At the r²SCAN+rVV10 level, a rearranged form of fluorinated monoclinic HfO2(-111), with F, after replacing 0.8 O per nm² by 2 F each (1.31 nm² cell) (remark: a rebuilt layer, which a real surface needn't reach; from a provisional projection) shows a mean ICOHP per F-Hf bond, added F with 3 Hf neighbors of -2.64 eV and a mean F-Hf bond order (ICOBI) for added F bonded to 3 Hf of 0.28.